Computed values

Task: estimate the r2SCAN result for Ba2Al2Se5 (I-42m).
Answer: volumetric mass density 4.35 g/cc, energy above the lowest-energy combination of other phases 210 meV per atom and atomization energy per atom 4.17 eV/atom